Calculated properties

1. SiO2(101) surface (α-cristobalite) bearing 4.9 OH/nm² as single silanols, reaction O-H* + VCl4 → O-VCl3* + HCl (first ligand exchange), lateral cell area of 1.63 nm²: transition-state theory on HSE06-D3(BJ)//r2SCAN+rVV10 with a ωB97M-V cluster correction (remark: r2SCAN+rVV10 missed its lab check on barriers) log k (base 10, s⁻¹) referenced to the adsorbed state, T = 300 °C 6.9, log k (base 10, s⁻¹) referenced to the adsorbed state, T = 400 °C 7.7